rhombohedral RuCu3Al3 (R3m) by PET-OMat-S (machine-learned potential) => elastic constant C44 39.29 GPa, Poisson's ratio (Hill) 0.335, aggregate compressional wave velocity VP 5.337 km/s, polycrystalline shear wave velocity 2.660 km/s, Debye temperature ΘD from the average sound velocity 371.7 K